DFT results

According to DD-r²SCAN + one-dimensional multiphonon theory with HSE06 coupling, Si-site Mg paired with Si-site Hf in β-silicon nitride (overall spin moment 1 μB when the defect charge is -1, 0 μB when it is -2) (remark: from an extrapolated curve; other routes probably dominate; such values missed their lab check badly, and real capture can be far faster) has a direct NMP hole capture cross section, 300 K, charge state -2 of 3.8e-17 cm².
At the r²SCAN + one-dimensional multiphonon theory with HSE06 coupling level, Hf-site Si paired with O-site C in monoclinic hafnium oxide (O site surrounded by 4 Hf atoms averaging 2.20 Å away, m_tot(q = +2) = 0 μB, m_tot(q = +1) = 1 μB, q = +2 not in its ground-state configuration) (remark: it has rearranged away from the named sites; one charge is never the lowest (negative U); the host also self-traps holes; such values missed their lab check badly, and real capture can be far faster) shows a direct NMP hole capture cross section, 300 K, charge state +1 of 1.4e-18 cm².
According to r²SCAN + one-dimensional multiphonon theory with HSE06 coupling, a Zn monovacancy paired with Zn-site Cu in zincite (zinc oxide) (overall spin moment 4 μB when the defect charge is +1, 3 μB when it is 0) (remark: the spin is unsure; one charge would lose its carrier to a band; such values missed their lab check badly, and real capture can be far faster) has a direct NMP hole capture cross section, 300 K, charge state 0 of 9.1e-18 cm².
At the HISS + one-dimensional multiphonon theory with HSE06 coupling level, the H interstitial paired with Al-site Ga in alpha-alumina (total magnetic moment 0 μB for q = +1 and 1 μB for q = 0, metastable configuration at q = +1) (remark: one charge is never the lowest (negative U); one vibration describes it poorly; from an extrapolated curve; other routes probably dominate; such values missed their lab check badly, and real capture can be far faster) shows an electron-capture cross section of the +1 charge state at 300 K, direct multiphonon process of 1.2e-17 cm².
At the r²SCAN + one-dimensional multiphonon theory with HSE06 coupling level, Al-site Ti in wurtzite aluminum nitride (overall spin moment 0 μB when the defect charge is +1, 1 μB when it is 0) (remark: from an extrapolated curve; other routes probably dominate; such values missed their lab check badly, and real capture can be far faster) shows an electron-capture cross section of the +1 charge state at 300 K, direct multiphonon process of 5.1e-18 cm².
According to r²SCAN + one-dimensional multiphonon theory with HSE06 coupling, Sn-site vanadium in tetragonal rutile tin dioxide (overall spin moment 1 μB when the defect charge is 0, 2 μB when it is -1) (remark: one charge would lose its carrier to a band; other routes probably dominate; such values missed their lab check badly, and real capture can be far faster) has a direct NMP hole capture cross section, 300 K, charge state -1 of 2.8e-24 cm².
According to r²SCAN + one-dimensional multiphonon theory with HSE06 coupling, a Ga monovacancy paired with Ga-site Zr in beta-gallium oxide (space group C2/m) (Ga sites: CN = 4 to O, d_avg = 1.84 Å, and CN = 4 to O, d_avg = 1.84 Å, M = 1 μB (q = -1), 0 μB (q = -2), metastable at q = -1) (remark: it has rearranged away from the named sites; one charge is never the lowest (negative U); the host also self-traps holes; from an extrapolated curve; near or past the s-wave limit, so it only shows fast capture; such values missed their lab check badly, and real capture can be far faster) has a direct NMP hole capture cross section, 300 K, charge state -2 of 1.2e-13 cm².
According to r²SCAN + one-dimensional multiphonon theory with HSE06 coupling, P on N's site next to a vacancy of N in wurtzite GaN (space group P63mc) (net spin 0 μB at charge +1 and 1 μB at charge 0, in a metastable form at charge +1) (remark: other routes probably dominate; such values missed their lab check badly, and real capture can be far faster) has an electron-capture cross section of the +1 charge state at 300 K, direct multiphonon process of 2.3e-15 cm² and a direct NMP hole capture cross section, 300 K, charge state 0 of 1.5e-21 cm².
According to r²SCAN + one-dimensional multiphonon theory with HSE06 coupling, Cl on C's site next to interstitial C in 4H-SiC (space group P63mc) (on the hexagonal site of C, net spin 0 μB at charge +1 and 1 μB at charge 0, in a metastable form at charge +1) (remark: it has rearranged away from the named sites; from an extrapolated curve; such values missed their lab check badly, and real capture can be far faster) has an electron-capture cross section of the +1 charge state at 300 K, direct multiphonon process of 6.9e-14 cm².
At the r²SCAN + one-dimensional multiphonon theory with HSE06 coupling level, the C interstitial paired with Al at a substitutional site in diamond cubic silicon (space group Fd3̄m) (total magnetic moment 1 μB for q = 0 and 0 μB for q = -1, metastable configuration at q = -1) (remark: from an extrapolated curve; other routes probably dominate; such values missed their lab check badly, and real capture can be far faster) shows a direct NMP hole capture cross section, 300 K, charge state -1 of 1.9e-23 cm².
According to r²SCAN + one-dimensional multiphonon theory with HSE06 coupling, a P-on-Ga antisite in zinc-blende gallium phosphide (overall spin moment 0 μB when the defect charge is 0, 1 μB when it is -1) (remark: such values missed their lab check badly, and real capture can be far faster) has an electron-capture cross section of the 0 charge state at 300 K, direct multiphonon process of 4e-14 cm².
According to HISS + one-dimensional multiphonon theory with HSE06 coupling, Ti-site Ni in anatase (titanium dioxide) (overall spin moment 0 μB when the defect charge is 0, 1 μB when it is -1) (remark: the same atoms are lower as another defect; the host also self-traps holes; other routes probably dominate; such values missed their lab check badly, and real capture can be far faster) has a direct NMP hole capture cross section, 300 K, charge state -1 of 1.6e-17 cm².
At the HISS + one-dimensional multiphonon theory with HSE06 coupling level, Ni on Zr's site in monoclinic ZrO2 (space group P21/c) (net spin 2 μB at charge +2 and 1 μB at charge +1, in a metastable form at charge +2) (remark: the same atoms are lower as another defect; a lower electronic state was found; the carrier changes its orbital on the way; the host also self-traps holes; from an extrapolated curve; such values missed their lab check badly, and real capture can be far faster) shows a direct NMP hole capture cross section, 300 K, charge state +1 of 5.6e-17 cm².
At the HISS + one-dimensional multiphonon theory with HSE06 coupling level, Sn on In's site next to W on In's site in InGaZnO4 (space group P2/m) (with its cations ordered, on the In site with 6 O neighbours at a mean 2.19 Å and the In site with 6 O neighbours at a mean 2.19 Å, net spin 1 μB at charge +3 and 2 μB at charge +2, in a metastable form at charge +3) (remark: the pair isn't bound at some charges; from an extrapolated curve; such values missed their lab check badly, and real capture can be far faster) shows an electron-capture cross section of the +3 charge state at 300 K, direct multiphonon process of 3.4e-14 cm².
According to r²SCAN + one-dimensional multiphonon theory with HSE06 coupling, Sn on Zn's site in ZnTe (space group F-43m) (net spin 1 μB at charge +1 and 0 μB at charge 0) (remark: other routes probably dominate; such values missed their lab check badly, and real capture can be far faster) has an electron-capture cross section of the +1 charge state at 300 K, direct multiphonon process of 1.4e-21 cm² and a direct NMP hole capture cross section, 300 K, charge state 0 of 1.1e-21 cm².
According to HSE06 + one-dimensional multiphonon theory, an O interstitial paired with the H interstitial in bixbyite indium oxide (space group Ia3̄) (total magnetic moment 1 μB for q = +2 and 0 μB for q = +1, metastable configuration at q = +1) (remark: the pair isn't bound at some charges; the host also self-traps holes; from an extrapolated curve; the repulsion is overstated; such values missed their lab check badly, and real capture can be far faster) has a direct NMP hole capture cross section, 300 K, charge state +1 of 3.1e-21 cm², a direct NMP hole capture cross section, 150 K, charge state +1 of 3.2e-23 cm², a direct NMP hole capture cross section, 450 K, charge state +1 of 2.8e-20 cm², a direct multiphonon rate coefficient for hole capture at T = 300 K into the defect with initial charge q = +1 of 1.6e-14 cm³/s and a thermal activation energy of σp near 300 K, hole capture by the defect in charge state +1 of 0.15 eV.